Within r²SCAN+rVV10, a free-standing 2D crystal of trigonal Pb2GeBr6 in P-31m (4-layer stack) is found to have an average nearest-neighbor distance of 2.824 Å, a geometric thickness (center to center of the outermost atoms) of 22.23 Å and a mean interlayer d-spacing of 6.309 Å.

Within r2SCAN meta-GGA, rhombohedral SrAgIn2(11-20) surface in R-3m (slab thickness = 7.0 Å) is found to have an average nearest-neighbor distance of 2.954 Å, a slab thickness between the outermost nuclei of 4.952 Å and a closest atom–atom distance of 2.782 Å.

orthorhombic Ta3WMo2(100) surface in Cmmm (slab thickness = 9.2 Å) was studied in r2SCAN meta-GGA, where its average nearest-neighbor distance equals 2.722 Å, its slab thickness between the outermost nuclei equals 6.987 Å and its closest atom–atom distance equals 2.668 Å.

monoclinic ordered Ga0.7Al0.3(110) surface in C2/m (slab thickness = 11.5 Å) was studied in r2SCAN meta-GGA, where its average nearest-neighbor distance equals 2.699 Å, its slab thickness between the outermost nuclei equals 10.49 Å and its closest atom–atom distance equals 2.652 Å.